| Crystal | Symmetry | Functional | Result |
|---|---|---|---|
| Pt1 Rh1 | Pmmn | r²SCAN | resistivity times mean free path along worst axis 4.50 ×10⁻¹⁶ Ω m²; spin polarisation of current 1 % |
| Ag1 Au4 Pt1 | Cmc2_1 | r²SCAN | resistivity times mean free path along worst axis 14.8 ×10⁻¹⁶ Ω m² |
| Co1 Ni5 Pt2 | I4/mmm | r²SCAN | resistivity times mean free path along worst axis 8.17 ×10⁻¹⁶ Ω m²; spin polarisation of current 35 % |
| Ba1 Cu1 | P6_3/mmc | r2SCAN+rVV10 | resistivity times mean free path along worst axis 37.1 ×10⁻¹⁶ Ω m² |
| Mg4Pt2InSi | P-6m2 | r²SCAN | resistivity times mean free path along worst axis 219 ×10⁻¹⁶ Ω m² |
| Sc2RhAl | P4/mmm | r²SCAN | resistivity times mean free path along worst axis 15.3 ×10⁻¹⁶ Ω m² |
| MgZrPd6 | P4/mmm | r²SCAN | resistivity times mean free path along worst axis 14.3 ×10⁻¹⁶ Ω m² |
| Mg2 Ru2 Sn1 | P4/mbm | r²SCAN | resistivity times mean free path along worst axis 28.0 ×10⁻¹⁶ Ω m²; spin polarisation of current 5 % |